Simulation summary

| Compound | System | Theory | Remark | Bader charge of the reacting O atom at the transition state [e] | Bader charge of the reacting Si atom at the transition state [e] | Bader charge of the reacting C atom at the transition state [e] |
|---|---|---|---|---|---|---|
| amorphous SiO₂ with a surface F coverage of 4.1 nm⁻² | etch step (*O)2SiF2 + CF2(g) → (*O)SiF2-CF2-*O (CF2 inserting into the Si-O back bond), Si–F = 1.56/1.58 Å and Si–O = 1.60/1.61 Å for one Si of the site before scission of its 1.61 Å bond, 1.45 nm² supercell | r2SCAN+rVV10 | one patch of a glass that a learned potential made; one site of one small amorphous model; the surface is metastable, as it has a lower form; charges from the smooth valence density | -1.39 | 3.24 | 1.15 |